We ran r2SCAN+rVV10 on PrTaO4 [P21/c] and found that its formation energy is -3.53 eV atom⁻¹.
When tetragonal BaCrN₂ [P4/nmm] is calculated with r²SCAN, the formation energy is -0.79 eV atom⁻¹.
We ran r²SCAN on cubic PdTi₂W [Fm-3m] and found that its formation energy is -0.27 eV atom⁻¹.
When MnCoGa [P3m1] is calculated with r²SCAN, the formation energy is -0.19 eV atom⁻¹.
As measured, WSi2 (I4/mmm) has a formation enthalpy of -91.8 kJ/mol. When hexagonal tungsten silicide [P6₂22] is calculated with r2SCAN+rVV10, the formation energy is -0.26 eV atom⁻¹.
We ran r²SCAN on orthorhombic Pt₂SiTi [Pnma] and found that its formation energy is -0.92 eV atom⁻¹.
We ran r²SCAN on Ac2O3 [P-3m1] and found that its formation energy is -3.61 eV atom⁻¹.
We ran r2SCAN+rVV10 on orthorhombic CdCrInS₄ [Imma] and found that its formation energy is -0.90 eV atom⁻¹.
When ZrPd6Bi [Fm-3m] is calculated with r²SCAN, the formation energy is -0.45 eV atom⁻¹.
When cubic Ba₈Ca₈Mo₇O₄₈Sr₈Te [F-43m] is calculated with r²SCAN, the formation energy is -2.88 eV atom⁻¹.
In the lab, P4O6 (P21/m) shows a formation enthalpy of -1640.1 kJ/mol, or -1.6998 eV/atom (298 K). When monoclinic tetraphosphorus hexaoxide [P2₁/m] is calculated with r2SCAN+rVV10, the formation energy is -1.63 eV atom⁻¹.
We ran r²SCAN on monoclinic ordered CuIn₀.₅Al₀.₅SeS [C2] and found that its formation energy is -0.72 eV atom⁻¹.
When PuCu6Ga6 [Immm] is calculated with r²SCAN, the formation energy is -0.25 eV atom⁻¹.
In the lab, Sr3MgSi2O8 (P21/c) shows a formation enthalpy of -1058.9 kcal/mol (298 K). When Sr3MgSi2O8 [C2/c] is calculated with HSE06, the formation energy is -3.09 eV atom⁻¹.
We ran r2SCAN+rVV10 on orthorhombic Ag₃AsSe₄ [Pmn2₁] and found that its formation energy is -0.08 eV atom⁻¹.
When NaAgTe [Cmcm] (no spin) is calculated with r2SCAN+rVV10, the formation energy is -0.53 eV atom⁻¹.
When orthorhombic N₃OZr₄ [Cmmm] is calculated with r²SCAN, the formation energy is -2.11 eV atom⁻¹.
When As2Te3 (C2/m) is measured, the formation enthalpy is -37.656 kJ/mol (298.15 K). When As2Te3 [P21/c] is calculated with r2SCAN+rVV10, the formation energy is 0.02 eV atom⁻¹.
When trigonal ordered ZnTe₀.₅S₀.₅ [P3m1] is calculated with r2SCAN+rVV10, the formation energy is -0.67 eV atom⁻¹.
We ran r²SCAN on Ti3Tc2Tl [P4/mmm] and found that its formation energy is -0.41 eV atom⁻¹.
When tetragonal As₄Li₇V [P4₂/nmc] is calculated with r²SCAN, the formation energy is -0.77 eV atom⁻¹.
When monoclinic Hf₅N₃Ta [C2/m] is calculated with r²SCAN, the formation energy is -1.28 eV atom⁻¹.
We ran HSEsol on monoclinic ordered Mg₀.₈₇₅Hg₀.₁₂₅Ga₂Te₂Se₂ [C2] and found that its formation energy is -0.71 eV atom⁻¹.
We ran r2SCAN+U on tetragonal Mg₃MnO₄ [I4/mmm] and found that its formation energy is -2.75 eV atom⁻¹.
We ran r2SCAN+rVV10 on monoclinic ordered MgSiAs₁.₅P₀.₅ [C2] and found that its formation energy is -0.43 eV atom⁻¹.
We ran r2SCAN+U on triclinic Ba₈Cr₇F₄₀In [P1] and found that its formation energy is -3.59 eV atom⁻¹.
We ran r²SCAN on orthorhombic BeEuGd₂O₅ [Pnma] and found that its formation energy is -3.32 eV atom⁻¹.
We ran r²SCAN on orthorhombic SbSeZr [Pnma] and found that its formation energy is -0.92 eV atom⁻¹.
We ran r2SCANh on triclinic Al₃Ga₂₈O₄₈Tl [P1] and found that its formation energy is -2.17 eV atom⁻¹.
When monoclinic Br₈CdTl₂ [C2/m] is calculated with r2SCAN+rVV10, the formation energy is -0.69 eV atom⁻¹.
Experimentally, CaSiF6 (tetragonal) has a formation enthalpy of -2824 kJ/mol (298.15 K). We ran r²SCAN on rhombohedral calcium silicofluoride [R-3] and found that its formation energy is -3.77 eV atom⁻¹.
We ran r²SCAN on tetragonal Al₈Cu₄Y [I4/mmm] and found that its formation energy is -0.34 eV atom⁻¹.